At the r2SCAN + SOC level, BaCuSF (P4/nmm) shows a undoped conductivity over relaxation time (a, 900 K) of 0.00014 ×10¹⁸ per Ω m s and a undoped conductivity over relaxation time (c, 900 K) of 2.5e-05 ×10¹⁸ per Ω m s.
At the r2SCAN+rVV10 level, a Pn-3m Ag2O(100)/P4/nmm SrHBr(001) stack shows a work of separation of 0.39 J/m².
According to r2SCAN meta-GGA, Ir2YBa3O9 (P-3m1) has a states at Fermi level with spin-orbit coupling of 0.25 per eV per atom.
According to r2SCAN meta-GGA, K3NaHg2F9 (P-3m1) has a quadrupole coupling size (Hg) of 9.10 MHz and a highest NQR line (Hg) of 4.55 MHz.
According to r2SCAN+rVV10, a Cmcm Pd3S(001)/P42/nmc HfO2(100) stack has an interface dipole of 1.52 eV.
According to r2SCAN meta-GGA, Ag2IrMg8 (Immm) has a field gradient Vzz (Ir) of 9.12 ×10²¹ V/m², a field gradient's asymmetry (Ir) of 0.90, a quadrupole coupling size (Ir) of 180 MHz, a highest NQR line (Ir) of 101 MHz and a field gradient Vzz (Ag) of 1.69 ×10²¹ V/m².
According to r2SCAN meta-GGA, MgZn3Ga (P21/m) has a universal anisotropy index of 7.6.
According to HSE06 + SOC, holes in hexagonal Ge2Sb2Te5 (P-3m1) has a Seebeck coefficient at 600 K (doping 1e+21 per cm³) of 63 μV/K.